First-principles data

compound  space group  functional  result
monoclinic barium strontium calcium telluride (Ba2SrCaTe4)  P2/m, #10  r2SCAN+rVV10  rigidity modulus 21.1 GPa; E-modulus 52.8 GPa; negative ratio of transverse to axial strain 0.25; density 4.90 g/cm^3; bulk modulus (K) 35.4 GPa; AU 1.1
rhombohedral Ga3O3(PO4)  R3m, #160  DFT (r2SCAN)  number of electrons in occupied 2p states per O atom 5.0; normalized first moment of the occupied O 2p projected density of states about the VBM -2.44 eV
hexagonal Ba-Pt compound BaPt  P63/mmc, #194  DFT (r2SCAN)  barium 5d density of states at the Fermi energy per eV per barium atom 0.28; platinum 5d density of states at the Fermi energy per eV per platinum atom 0.058
tetragonal LaIr2GeAs  P4/nmm, #129  DFT (r2SCAN)  size of the Ge NMR quadrupolar coupling CQ 19.6 MHz; highest-frequency Ge NQR line 3.27 MHz; electric field gradient (EFG) Vzz at arsenic nuclei -6.42 ×10²¹ V/m²; (Vxx − Vyy)/Vzz at the As site 0.00; size of the As NMR quadrupolar coupling CQ 48.2 MHz; highest-frequency As NQR line 24.1 MHz
tetragonal strontium tin tantalum oxide (SrSnTa2O7)  I-4m2, #119  DFT (r2SCAN)  average net Bader charge per Sr atom 1.64 e; average net Bader charge per Sn atom 1.50 e; average net Bader charge per Ta atom 3.03 e; average net Bader charge per O atom -1.32 e
cubic iron hafnium antimonide (Fe2HfSb)  Fm-3m, #225  DFT (r2SCAN)  net magnetic moment μ 0.00 Bohr magnetons per atom
trigonal lanthanum chromium plutonium oxide (LaCrPuO6)  P-31c, #163  DFT (r2SCAN)  computed bandgap energy 0.49 eV
CuCr(NH3)4O4  C2/c  r2SCAN+U+rVV10  number of electrons in occupied 2p states per N atom 4.3; normalized first moment of the occupied N 2p projected density of states about the VBM -5.72 eV; number of electrons in occupied 1s states per H atom 0.4; normalized first moment of the occupied H 1s projected density of states about the VBM -7.03 eV
tetragonal Rh-Pt-Cu compound RhPt6Cu2  P42/mnm, #136  DFT (r2SCAN)  mean Bader basin volume V_Bader of Rh 13.7 Å3; mean Bader basin volume V_Bader of Pt 15.9 Å3; mean Bader basin volume V_Bader of Cu 10.0 Å3
orthorhombic Sr-Pd-In compound SrPd2In4  Pnma, #62  DFT (r2SCAN)  nearest-neighbour Pd–In distance 2.75 Å; nearest-neighbour Sr–In distance 3.30 Å
ScZrMn4  F-43m  DFT (r2SCAN)  DOS at EF 0.69 per eV per atom
triclinic C30H26F8S2  P-1, #2  r2SCAN+rVV10  electric field gradient (EFG) Vzz at sulfur nuclei 19.1 ×10²¹ V/m²; (Vxx − Vyy)/Vzz at the S site 0.99; size of the S NMR quadrupolar coupling CQ 32.1 MHz; highest-frequency S NQR line 18.5 MHz